DFT results

formula  system  method  remark  result
bare Si(100) p(2×2) surface with tilted dimers  Al atom (bonded to 3 Cl, and to Si of the surface) of intact adsorbed AlCl3, at a coverage of 0.85/nm²  r2SCAN+rVV10  -  shortest bond length Al-Cl 2.09 Å; longest bond length Al-Cl 2.34 Å; bond length Al-Si (to the surface) 2.40 Å; height above the adsorbate-free surface's top heavy atom 1.9 Å
distorted, bare (100) slab of cubic TaN  Al atom (bonded to 3 Cl, and to N of the surface) of intact adsorbed AlCl3, at a coverage of 0.65/nm²  r2SCAN+rVV10  the thin slab distorts; the surface is metastable, as it has a lower form  shortest bond length Al-Cl 2.09 Å; longest bond length Al-Cl 2.21 Å; bond length Al-N (to the surface) 1.83 Å; height above the adsorbate-free surface's top heavy atom 2.1 Å